Calculated properties

compound; system; theory; remark; binding energy of the magnesium 2p core level from the Fermi energy, calibrated using one experimental line [eV]
Mo(110)–amorphous Al2O3–Mo(110) junction with O added at an areal density of 6.2 nm⁻²; "added Mg atom (bonded to 5 O at 1.93 to 2.33 Å; 2.5 Å into the amorphous Al2O3 from the electrode's outer plane) at Mg on Al's site (2.5 Å into the amorphous Al2O3 from the electrode's outer plane) in a stack"; r2SCAN ΔSCF; "atoms' shifts narrowly missed their lab check; one small model of the interface; the stack has a lower, rebuilt form; the oxide's binding energies are probably too high"; 49.35